Computed values

DFT (r2SCAN) predicts that V6FeIr [Amm2, orthorhombic] has a Vzz at the Fe nucleus of -2.06 ×10²¹ V/m² and an EFG asymmetry parameter η at the Fe site of 0.56. DFT (r2SCAN) gives Ba2SrAl2Si2 [Immm, orthorhombic] a Vzz at the Ba nucleus of -1.97 ×10²¹ V/m², an EFG asymmetry parameter η at the Ba site of 0.40, a modulus of the barium nuclear quadrupole coupling e²Qq/h of 11.2 MHz, a highest zero-field quadrupole resonance frequency of the Ba nuclei of 5.76 MHz, a Vzz at the Sr nucleus of -2.56 ×10²¹ V/m² and an EFG asymmetry parameter η at the Sr site of 0.98.